Calculated properties

According to r²SCAN, C15 LuNi$_2$ has a density of 11.31 g/cm³, an energy above competing phases of -30 meV/atom, a cohesive energy of 5.01 eV/atom and a states at Fermi level of 0.57 per eV per atom.

According to LDA, the CaGa$_5$(11-20) surface (P6/mmm, hexagonal) has a work function of 3.6 eV.

According to r²SCAN+rVV10, ordered Cd$_{0.25}$Zn$_{0.75}$GeN$_2$ (P1, triclinic) has a formation energy of -0.3 eV/atom.

At the r²SCAN+rVV10 level, SrGeTeO$_6$ (P312, trigonal) shows a net magnetic moment of 0.0 μB/atom.

According to HSE06, Sr$_2$SiO$_4$ (strontium orthosilicate) (Pnma, orthorhombic) has a computed least direct gap of 5.30 eV, a computed band gap with spin-orbit coupling of 5.21 eV, a density of 3.95 g/cm³ and an energy above competing phases of 25 meV/atom. Experimentally, Sr2SiO4 (Pnma) has a density of 4.506 g/cm³ (orthorhombic).

At the r²SCAN+rVV10 level, Cu$_8$Cd$_4$Sn$_3$OsTe$_8$Se$_8$ (Imm2, orthorhombic) shows a density of 6.24 g/cm³, an energy above competing phases of 99 meV/atom and a cohesive energy of 3.34 eV/atom.

According to r²SCAN+rVV10, Sr$_3$TeO$_6$ (strontium orthotellurate) (P2$_1$/c, monoclinic) has a shear modulus of 55 GPa and a Young's modulus of 142 GPa.

According to r²SCAN, the (10-11) surface of Mg4Zn12TeS15 (R3m) has a surface energy of 0.5 J/m2.

According to r²SCAN with the RPA's correction, the neutral palladium vacancy in PdCd (P4/mmm, tetragonal) has an energy of a vacancy of Pd with the RPA's correction of 1.50 eV.

According to HSE06, ordered Bi$_2$Te$_{1.5}$Se$_{1.5}$ (Cm, monoclinic) has a computed band gap of 0.7 eV.

At the r²SCAN level, Ca$_2$P$_2$S$_6$ (P2$_1$/c, monoclinic) shows a volume of 22 Å³/atom.

At the r²SCAN+rVV10 level, the Hf$_5$AgSn$_3$(11-22) surface (P6$_3$/mcm, hexagonal) shows a work function of 4.1 eV.

According to r²SCAN, Sr$_3$Al$_2$Si$_2$ (Immm, orthorhombic) has a bulk modulus of 46 GPa.

According to r²SCAN+rVV10, L12 PaIr$_3$ has a bulk modulus of 285 GPa.

According to r²SCAN, YInTe$_3$ (R3m, rhombohedral) has a formation energy of -1.1 eV/atom.

According to r²SCAN+rVV10, the (001) surface of ZrNbN2 (P4/mmm) has a surface energy of 1.8 J/m2.

According to r²SCAN+rVV10, IrSn3S (P4/nmm) has a formation energy of -0.3 eV/atom.

At the r²SCAN level, KNaSi$_2$O$_5$ (P2$_1$/c, monoclinic) shows a net magnetic moment of 0.0 μB/atom.

At the r²SCAN+U fit to orders level, orthorhombic manganese orthovanadate (transition: Curie) shows a Curie-Weiss temperature by the fit to orders of -98 K.

At the RPBE level, Ta$_5$W$_3$ (P4/mmm, tetragonal) (remark: +1.08 eV on another face) shows an adsorption energy of H less that of N by RPBE of 1.716 eV.

At the r²SCAN+U level, MgMnO(PO4) (Cc) shows a bulk modulus of 118 GPa.

According to HSE06, Cd$_2$ZnSe$_2$S (Cmc2$_1$, orthorhombic) has a computed least direct gap of 2.03 eV.

At the r²SCAN level, the Ag$_2$ZnSiTe$_4$(101) surface (I-4, tetragonal) shows a surface energy of 0.3 J/m2.

At the HSE06 level, AcBiSe (I4/mmm, tetragonal) shows a computed band gap of 0.0 eV.